r2SCAN run on monoclinic Mo3Hf2Si4(010) in P2_1/c, t_film = 13.4 Å finished: N(E) within ~0.2 eV of E_F = 0.509 states/eV per atom
r2SCAN run on CaP3 in C2/m finished: N(E) within ~0.2 eV of E_F = 0.032 states/eV per atom